DFT results

| Formula | Symmetry | System | Method | CBM effective mass [m_e] |
|---|---|---|---|---|
| AsS$_{3}$F | Pc, no. 7 | lattice fixed to that of PS$_{3}$F | rev-vdW-DF2 | 0.55 |
| Ag$_{2}$TiSSe$_{2}$ | Cmc2$_{1}$, no. 36 | - | r²SCAN | 0.94 |